First-principles data

Bi₂Mg₂Na (C2/m) | DFT (LDA) | magnetic moment per atom: 0.00 μB/atom
CdMgSb₂ (P2₁2₁2₁) | DFT-r2SCAN | calculated smallest direct gap: 0.88 eV
chalcopyrite lithium indium sulfide | DFT-r2SCAN | E_form: -1.13 eV/atom
Sn₂K₂O₃ (Pmmn) | r²SCAN+rVV10 | magnetic moment per atom: 0.00 μB/atom
SnTiHf₄C₄ (P6₃mc) | DFT-r2SCAN | shear modulus: 142 GPa | E-modulus: 341 GPa
Rh₃SrB₂ (P6/mmm) | DFT-r2SCAN | compression modulus: 197 GPa
BiLaO₂Te (Cmcm) | r²SCAN+rVV10 (remark: with spin-orbit coupling) | formation energy with respect to competing phases: 57 meV per atom
aluminium arsenate (Cmmm) | harmonic phonons in HSE06 (as a correction to r²SCAN's) | lowest HSE06 optical phonon frequency at Γ (negative if imaginary): 185 cm-1 | HSE06 highest zone-center phonon frequency without the non-analytical correction: 873 cm-1 | HSE06 frequency of the softest primitive-cell-doubling mode (negative values denote imaginary frequencies): 150 cm-1 | largest imaginary phonon frequency (HSE06, given as negative, 0 if none): 0 cm-1 | upper limit of the phonon spectrum calculated with HSE06: 943 cm-1 | HSE06 mean phonon frequency ⟨ω⟩: 497 cm-1
Ta₂CN(10-12) slab (P6₃/mmc) | DFT-r2SCAN | surface formation energy: 2.61 J m-2
Al₃Re₅ (P4/mmm) | DFT-r2SCAN (remark: the magnetic order is undecided) | highest magnetic moment on any atom: 0.53 Bohr magnetons | saturation magnetic polarisation Js: 0.08 T | absolute spin polarisation at the Fermi level: 10 % | energy by which FM order is favored over the best competing order: 0.0 meV per magnetic atom
Al3AsSe2S (Cm) | r²SCAN+rVV10 | atomic volume: 23.6 Å³/atom
Re2PS4I2 (P-1), (011) surface | r²SCAN+rVV10 | surface formation energy: 0.38 J m-2
SnGeSe3 (R3) | HSE06+D3 | calculated smallest direct gap: 0.81 eV | ρ_calc: 5.70 g/cm³ | formation energy with respect to competing phases: 32 meV per atom
Ca3Ti2O7 (Pbcn) | DFT-r2SCAN | optical permittivity ε_opt: 4.79 | lowest Γ-point optical vibrational wavenumber: 61 cm-1 | max. Gamma-point phonon frequency (incl. LO/TO splitting): 817 cm-1 | average polar-mode frequency ⟨ω⟩: 129 cm-1
sillenite bismuth silicon oxide | DFT-HSE06 | calculated smallest direct gap: 3.98 eV | ρ_calc: 9.02 g/cm³ | formation energy with respect to competing phases: 0 meV per atom [observed: density 9.2 g/cm³ (sillenite)]
InZn₂PSe₂ (R3m) | DD-r²SCANH with spin-orbit coupling | bandgap difference (lowest direct − fundamental, DD-r2SCANH): 0.00 eV
Sn₂Ca₆Sr₃GeS₁₂ (P3m1) | r²SCAN+rVV10 | shear modulus: 30 GPa | E-modulus: 77 GPa
Ni₃Mg₂O₈ (C2/m), temperature: 300 | r²SCAN+U | c-axis lattice thermal conductivity at 300 K from the Boltzmann transport equation with r2SCAN+U: 31.17 W/(m·K)
CuBaRb₂ (P-3m1) | DFT-r2SCAN | atomic volume: 59.8 Å³/atom
delafossite silver indium oxide (R-3m) | a thermal average over PBEsol's bands (fitted to HSE06's) | HSE06 conductivity effective mass of electrons: 0.339 m0
ThYB₅ (P2₁/c) | r²SCAN, Reuss's bound at 300 K | r2SCAN Reuss-averaged bulk modulus at 300 K: 133.9 GPa
AgCsSe (Cmcm), element: Ag | r²SCAN+rVV10, harmonic | r2SCAN wavenumber of the lowest Γ-point optical phonon (negative when imaginary): 25 cm-1 | r2SCAN wavenumber of the highest optical mode at Γ excluding the non-analytical term: 247 cm-1 | r2SCAN frequency of the softest cell-doubling mode (imaginary shown as negative): 7 cm-1 | largest imaginary phonon frequency (r2SCAN, given as negative, 0 if none): 0 cm-1 | maximum phonon frequency (r2SCAN): 255 cm-1 | ⟨ωph⟩ (r2SCAN): 92 cm-1
WHfLi₂N₄ (Pmn2₁) | DFT-r2SCAN | atomic volume: 11.9 Å³/atom
MgSi₄C₄ (R-3m) | DFT-r2SCAN | ρ_calc: 3.14 g/cm³ | formation energy with respect to competing phases: 52 meV per atom | cohesive energy per atom: 5.86 eV/atom